Calculated properties

## CoNiPt in P21/m, monoclinic
r²SCAN results
EFG Vzz (Pt): -5.94 ×10²¹ V/m²
asymmetry parameter η of the Pt EFG tensor: 0.72

## TlHg2MnCl8 in P-1, triclinic
r2SCAN+U+rVV10 results
EFG Vzz (Mn): 0.92 ×10²¹ V/m²
asymmetry parameter η of the Mn EFG tensor: 0.83
Mn quadrupolar coupling magnitude: 7.38 MHz
highest Mn NQR frequency: 2.01 MHz

## Ba5MgAu2 in I4/mcm, tetragonal
r²SCAN results
EFG Vzz (Mg): -0.57 ×10²¹ V/m²
Mg quadrupolar coupling magnitude: 2.74 MHz
highest Mg NQR frequency: 0.821 MHz
EFG Vzz (Au): 6.63 ×10²¹ V/m²
asymmetry parameter η of the Au EFG tensor: 0.17
Au quadrupolar coupling magnitude: 87.6 MHz

## Hg2TeO4 in C2/c, monoclinic
r2SCAN+rVV10 results
EFG Vzz (Hg): -60.3 ×10²¹ V/m²
asymmetry parameter η of the Hg EFG tensor: 0.05
Hg quadrupolar coupling magnitude: 564 MHz
highest Hg NQR frequency: 282 MHz

## YPdAu in I4mm, tetragonal
r²SCAN results
EFG Vzz (Au): -14.9 ×10²¹ V/m²
asymmetry parameter η of the Au EFG tensor: 0.00
Au quadrupolar coupling magnitude: 197 MHz
highest Au NQR frequency: 98.4 MHz

## ZnAu2GeTe4 in I-42m
r2SCAN+rVV10 results
EFG Vzz (Au): -3.38 ×10²¹ V/m²
asymmetry parameter η of the Au EFG tensor: 0.00

## LaRuPtGe2 in P4/nmm, tetragonal
r²SCAN results
EFG Vzz (Pt): -4.41 ×10²¹ V/m²
asymmetry parameter η of the Pt EFG tensor: 0.00

## MgPt2Si2 in C2/m, monoclinic
r²SCAN results
EFG Vzz (Pt): 18.8 ×10²¹ V/m²
asymmetry parameter η of the Pt EFG tensor: 0.35

## Ba3Ir4In4 in I-43m
r²SCAN results
EFG Vzz (Ir): -12.8 ×10²¹ V/m²
asymmetry parameter η of the Ir EFG tensor: 0.00

## Sr3Pd8Au in R-3m, rhombohedral
r²SCAN results
EFG Vzz (Au): -33.9 ×10²¹ V/m²
asymmetry parameter η of the Au EFG tensor: 0.00
Au quadrupolar coupling magnitude: 449 MHz
highest Au NQR frequency: 224 MHz

## Y2Pt2Si3 in Cmcm, orthorhombic
r²SCAN results
EFG Vzz (Pt): -13.8 ×10²¹ V/m²
asymmetry parameter η of the Pt EFG tensor: 0.12

## CsHg2Np3Cl12 in C2/m, monoclinic
r2SCAN+U results
EFG Vzz (Hg): -12.3 ×10²¹ V/m²
asymmetry parameter η of the Hg EFG tensor: 0.29

## Sr2IrPtN in P4/mmm
r²SCAN results
EFG Vzz (Ir): -63.1 ×10²¹ V/m²
asymmetry parameter η of the Ir EFG tensor: 0.00

## Sr5Mg4Ga4 in I4/m
r²SCAN results
EFG Vzz (Ga): 2.75 ×10²¹ V/m²
asymmetry parameter η of the Ga EFG tensor: 0.34

## RaHgF4 in C2/c, monoclinic
r²SCAN results
EFG Vzz (Hg): -32.1 ×10²¹ V/m²
asymmetry parameter η of the Hg EFG tensor: 0.76
Hg quadrupolar coupling magnitude: 300 MHz
highest Hg NQR frequency: 164 MHz

## HfPt5Ge in P4/mmm, tetragonal
r²SCAN results
EFG Vzz (Hf): -2.23 ×10²¹ V/m²
Hf quadrupolar coupling magnitude: 182 MHz
highest Hf NQR frequency: 39.0 MHz